An O atom (neighbours In at 2.18 Å (which has 5 O), In at 2.22 Å (5 O), In at 2.26 Å (6 O), In at 2.27 Å (5 O)) in a-InGaZnO₄ model prepared by cooling at 270 K/ps (defect-free, quenched sample 8, 1 eV broadening, energy scale calibrated to ZnO's measured peak) was studied in LAK with a full core hole on r2SCAN geometries (remark: not checked against measurements; a learned potential made the glass), where its O K-edge absorption intensity at the top of peak 1 of 3 (as a cross section) equals 0.99 Mb, its absolute height of the 2nd of 3 peaks in the oxygen K-edge absorption spectrum equals 0.84 Mb and its O K-edge NEXAFS cross section at the 3rd of 3 maxima equals 0.45 Mb.
An O atom (neighbours Ga at 1.86 Å (which has 4 O), Ga at 1.89 Å (5 O), Zn at 2.04 Å (4 O)) in amorphous Ga-Zn oxide (Ga:Zn = 5:1) (defect-free, quenched sample 2, 1 eV broadening, energy scale calibrated to ZnO's measured peak) was studied in r2SCAN with a full core hole (remark: not checked against measurements; a learned potential made the glass), where its O K-edge absorption intensity at the top of peak 1 of 2 (as a cross section) equals 1.23 Mb and its absolute height of the 2nd of 2 peaks in the oxygen K-edge absorption spectrum equals 0.63 Mb.